DFT results

- Ge1 Hg1 Te2, isolated sheet, -1.2% in-plane biaxial strain: CHGNet 0.3.0 (machine-learned potential) total energy per atom referenced to zero strain 0.634 meV atom⁻¹, mean in-plane stress (σxx + σyy)/2 (negative in compression) -0.251 N/m
- hexagonal Co2 Ge1 Si1 Ti2 (space group P-6), uniaxial [0001] strain of +3%, laterally clamped: PET-OMat-S (machine-learned potential) total energy per atom referenced to zero strain 8.945 meV atom⁻¹, uniaxial stress (+ tensile, − compressive) 7.004 GPa